DFT results

TiPdPb (F-43m) (on the lattice of TiPdSn) was studied in GLLB-SC, where its calculated lowest direct bandgap equals 1.292 eV.
AgTlSiSe4 (No. 82) was studied in RS-DDH, where its calculated lowest direct bandgap equals 1.297 eV.
Within r2SCANh, PbSnSSe (No. 160) is found to have a calculated lowest direct bandgap of 0.413 eV.
Within HISS+SOC, ZrPt2SSe5 (No. 156) (+0.75% [0001] uniaxial strain) (remark: doubtful) is found to have a calculated lowest direct bandgap of 1.226 eV.
Within MS1, Mg2HfZrN4 (No. 10) (+3.6% equibiaxial strain in (010)) is found to have a calculated lowest direct bandgap of 1.282 eV.
Within HSE06, MgZn2SeTe2 (No. 44) is found to have a calculated lowest direct bandgap of 2.524 eV.
SrCdO2 (R-3m) was studied in LDA, where its calculated lowest direct bandgap equals 2.391 eV.
zirconium disulfide (ZrS2) (No. 166) (-3% equibiaxial strain in (0001)) was studied in r2SCAN0, where its calculated lowest direct bandgap equals 3.441 eV.